Within DFT-r2SCAN, As2SeTe2 [R-3m] (remark: doubtful: it includes the strain energy of another functional's geometry) is found to have an E_f of -0.04 eV per atom.
Al4Co2Ni [#166] was studied in optPBE-vdW, where its E_f equals -0.55 eV per atom.
ordered ZnSe0.5S0.25Te0.25 [#121] was studied in PET-OMat-S (machine-learned potential), where its E_f equals -0.66 eV per atom.
Within DFT-PBE, Mn2RhCoAs2 [Pm] is found to have an E_f of -0.29 eV per atom.
Within SOGGA, CoMn4Ni15 [#123] (remark: doubtful: it includes the strain energy of another functional's geometry) is found to have an E_f of -0.07 eV per atom.
Within rVV10, ordered TiSnS3.5Se0.5 [#156] is found to have an E_f of -0.90 eV per atom.
Within GAM, TaWO5 [C2/c] (remark: doubtful: it relaxed to a cell whose proportions differ from the given one's by over 8%) is found to have an E_f of -1.87 eV per atom.
BSb2Sc4 [#139] was studied in DFT-HSE06 (remark: doubtful: it includes the strain energy of another functional's geometry), where its E_f equals -0.89 eV per atom.